Calculated properties

When intermetallic Y4MgRuZn2 (R-3m) is calculated with r2SCAN, the electrons per atom (filled shells, Y 4d) is 2.4, the band centre from the Fermi level (filled shells, Y 4d) is -1.58 eV, the electrons per atom (filled shells, Ru 4d) is 7.6, the band centre from the Fermi level (filled shells, Ru 4d) is -1.74 eV, the electrons per atom (filled shells, Zn 3d) is 9.9 and the band centre from the Fermi level (filled shells, Zn 3d) is -7.13 eV.
When Rh4PdBe5 (P4/mmm) is calculated with r2SCAN, the electrons per atom (filled shells, Rh 4d) is 8.3, the band centre from the Fermi level (filled shells, Rh 4d) is -2.53 eV, the electrons per atom (filled shells, Pd 4d) is 9.2 and the band centre from the Fermi level (filled shells, Pd 4d) is -3.44 eV.
We ran r2SCAN on Ba2B10O17 (P-1) and found that its electrons per atom (filled shells, Ba 5p) is 5.9, its band centre from the valence band top (filled shells, Ba 5p) is -10.17 eV, its electrons per atom (filled shells, B 2p) is 1.1, its band centre from the valence band top (filled shells, B 2p) is -5.35 eV, its electrons per atom (filled shells, O 2p) is 5.0 and its band centre from the valence band top (filled shells, O 2p) is -3.17 eV.
When TaCl4F (I-4) is calculated with r2SCAN+rVV10, the electrons per atom (filled shells, Ta 5d) is 2.6, the band centre from the valence band top (filled shells, Ta 5d) is -2.88 eV, the electrons per atom (filled shells, Cl 3p) is 5.3, the band centre from the valence band top (filled shells, Cl 3p) is -1.41 eV, the electrons per atom (filled shells, F 2p) is 5.5 and the band centre from the valence band top (filled shells, F 2p) is -4.72 eV.
When intermetallic PdIn3Sn (C2/m) is calculated with r2SCAN, the electrons per atom (filled shells, Sn 5s) is 1.5, the band centre from the Fermi level (filled shells, Sn 5s) is -6.71 eV, the electrons per atom (filled shells, Sn 5p) is 2.4 and the band centre from the Fermi level (filled shells, Sn 5p) is -2.93 eV.
When Sc11Zn4Al9 (Cmmm) is calculated with r2SCAN, the electrons per atom (filled shells, Sc 3d) is 2.0, the band centre from the Fermi level (filled shells, Sc 3d) is -1.66 eV, the electrons per atom (filled shells, Zn 3d) is 9.9, the band centre from the Fermi level (filled shells, Zn 3d) is -7.62 eV, the electrons per atom (filled shells, Al 3p) is 2.6 and the band centre from the Fermi level (filled shells, Al 3p) is -2.56 eV.
We ran r2SCAN on Ba3Ni7B2 (R-3m) and found that its electrons per atom (filled shells, Ba 5p) is 5.9, its band centre from the Fermi level (filled shells, Ba 5p) is -13.61 eV, its electrons per atom (filled shells, Ni 3d) is 8.9, its band centre from the Fermi level (filled shells, Ni 3d) is -1.86 eV, its electrons per atom (filled shells, B 2p) is 2.9 and its band centre from the Fermi level (filled shells, B 2p) is -3.95 eV.
When the strontium silver indium antimonide Sr2Ag3InSb4 (P-4m2) is calculated with r2SCAN+rVV10, the electrons per atom (filled shells, Ag 4d) is 9.8, the band centre from the Fermi level (filled shells, Ag 4d) is -5.38 eV, the electrons per atom (filled shells, In 5s) is 1.3, the band centre from the Fermi level (filled shells, In 5s) is -5.88 eV, the electrons per atom (filled shells, In 5p) is 2.1 and the electrons per atom (filled shells, Sb 5s) is 1.7.